Computed values

CaMgPb (space group P4/nmm), temperature: 300 by a constant relaxation time in PBE with spin-orbit coupling => S (undoped, T = 300 K) -6 μV K⁻¹
Li2TbTl (space group Fm-3m), temperature: 300 by a constant relaxation time in r²SCAN => S (undoped, T = 300 K) -18 μV K⁻¹